optB88-vdW predicts that a two-dimensional crystal of WVS₄ (Pmmn) (1 layer thick) has an electron work function of 5.94 eV.
PET-OMat-S+D3(BJ) (machine-learned potential) gives Cd₃Hg₂Zn₂Te₇ (R3m) an incompressibility of 41 GPa.
WC gives CuInSSe (11-20) (P3m1) (slab thickness = 4.0 Å) an IP of 5.19 eV.
PBE predicts that ordered Mg₀.₅Zn₀.₅ (0 0 1) (C2/m) (slab thickness = 18.4 Å) has a γ_surf of 0.73 J/m2.
r²SCAN predicts that a neutral Ni vacancy (V_Ni) (site 1 of 2) in delta-NbNi₃ (32 atoms per supercell) has a mean density of states in a window of roughly ±0.4 eV centred on EF of 0.616 states/eV per atom.
r²SCAN predicts that Fe₂CoPt (Cmcm) has a net spin moment of 2.03 Bohr magnetons per atom.
PBE predicts that NbRu₃Al₂ (10-10) (P-3m1) (slab thickness = 3.8 Å) has a γ_surf of 2.59 J/m2.
r²SCAN gives substitutional Pb on the Ga site (Pb_Ga) in Ta₃Ga₂ (P4/mbm) (1-in-12 replacement) a mean density of states in a window of roughly ±0.4 eV centred on EF of 0.319 states/eV per atom.
PBE+D3(BJ) predicts that a two-dimensional crystal of ordered W₀.₅Mo₀.₅O₂ (Cm) (1 layer thick) has a conduction-band effective mass of 0.43 mₑ.
PBE predicts that substitutional Zn on the Cu site (Zn_Cu) in Cs₂AuCuO₂ (C2/m) (1-in-6 replacement) (remark: doubtful) has a net magnetic moment of the simulation cell (spin only) of 0.000 μ_B and a largest local magnetic moment (spin contribution) of 0.000 μ_B.
optB88-vdW predicts that Pb₄SnS₃Te₂ (0 1 0) (I4mm) (slab thickness = 9.3 Å) has a CBM depth below vacuum of 3.71 eV.
PBEsol gives the (11-20) surface of AgInSn (P3m1) (5.0 Å film) a ⟨dNN⟩ of 2.831 angstrom, an extent of the slab's atomic coordinates along the surface normal of 3.723 angstrom and a closest atom–atom distance of 2.819 angstrom.
revPBE gives the (010) surface of Ga2Al3P4As (Cm) (3.9 Å film) an IP of 5.59 eV.
LDA gives the (110) surface of TiAl4 (C2/m) (9.0 Å film) a γ_surf of 1.50 J/m2.
PBEsol gives a neutral Ca vacancy (V_Ca) in CaAg (Cmcm) (24 atoms per supercell) a mean outward displacement of first-shell atoms from the defect site of 0.033 angstrom and a maximum displacement of a host atom from its unrelaxed position of 0.108 angstrom.
PBE gives a neutral Al vacancy (V_Al) in ScInAlN₃ (P3m1) (relative to the pure elements, supercell of 24 atoms) a formation energy of 7.04 eV.
PBE gives the (11-20) surface of Ga2AlP3 (P3m1) (5.8 Å film) an IP of 5.53 eV.
PBE gives CdZnGe₂O₆ (R3) a formation enthalpy of -1.48 eV per atom.
r²SCAN gives GeSiCSn (Pm) a lattice parameter a of 6.510 angstrom, a b-axis length of 3.691 angstrom, a unit-cell edge length c of 9.141 angstrom and a cell angle beta (conventional cell) of 90.30 °.
PBE+D3(BJ) predicts that MgIn₃ (1 0 0) (I4/mmm) (slab thickness = 4.6 Å) has a mean density of states in a window of roughly ±0.2 eV centred on EF of 0.625 states/eV per atom.
PBEsol gives substitutional C on the N site (C_N) (next to 1 Al) in InAl₂N₂P (P3m1) (1-in-8 replacement) a mean density of states in a window of roughly ±0.4 eV centred on EF of 0.092 states/eV per atom.
r²SCAN+D3(BJ) predicts that Mg substituting for Hg (site 2 of 2) in CdHg3Se4 (P-42m) (under -0.5% of biaxial strain in the (001) plane, 1 in 12) (remark: doubtful: it includes the strain energy of another functional's geometry) has a substitution energy E_sub of -2.40 eV.
PBE predicts that ordered Si₀.₅Sn₀.₂₅Ge₀.₂₅ (1 1 0) (P4/mmm) (slab thickness = 13.6 Å) has a γ_surf of 0.35 J/m2.
PBEsol gives Al₂Cu (1 1 0) (Pmmm) (slab thickness = 6.5 Å) an electron work function of 4.34 eV.
PBE predicts that ordered CuIn₀.₅Al₁.₅ (1 1 0) (Fmm2) (slab thickness = 8.7 Å) has a ⟨dNN⟩ of 2.555 angstrom, an extent of the slab's atomic coordinates along the surface normal of 7.253 angstrom and a closest atom–atom distance of 2.467 angstrom.
As measured, PdTe2 (P-3m1) has a formation enthalpy of -75.75 kJ/mol (298.15 K, solution calorimetry). PBEsol gives PdTe2 (P-3m1) a formation enthalpy of -0.36 eV per atom.
PBEsol gives substitutional S on the I site (S_I) (3-fold site) in Cr₅P₄I₄ (P3m1) (1-in-8 replacement) a lattice parameter a of 7.208 angstrom, a unit-cell edge length c of 5.937 angstrom, a ⟨d⟩ from the doped site to its 3 NNs of 2.338 angstrom and a relative change in mean atomic volume of -0.936 %.
HSE06 gives HfZrTi₂O₈ (P1) (remark: doubtful: it includes the strain energy of another functional's geometry) a ΔH_mix relative to ZrTiO₄ (Pc) and HfTiO₄ (Pc) of 0.192 meV/atom.
PBEsol predicts that a neutral Zn vacancy (V_Zn) in Zr₄ZnGeC₂ (P-6m2) (relative to the pure elements, supercell of 32 atoms) (remark: doubtful: it includes the strain energy of another functional's geometry) has a formation energy of 1.61 eV.
In experiments on bulk HfS3 (ZrSe3 type, P21/m), the optical gap is 2.8 eV (optical absorption). PBE0@PBE gives a sheet of HfS3 (P21/m) (2 layers) a theoretical band gap Eg of 2.70 eV.
PBE predicts that substitutional Ag on the Cu site (Ag_Cu) in CoCuSi₄ (R-3m) (1-in-4 replacement) has a lattice parameter a of 3.881 angstrom, a unit-cell edge length c of 19.58 angstrom, a ⟨d⟩ from the doped site to its 8 NNs of 2.559 angstrom and a relative change in mean atomic volume of 3.214 %.
PBE+D3(BJ) gives Al substituting for Mg in MgCd2ZnSe4 (I-4) (1 in 4) (remark: doubtful: it includes the strain energy of another functional's geometry) a substitution energy E_sub of 1.69 eV.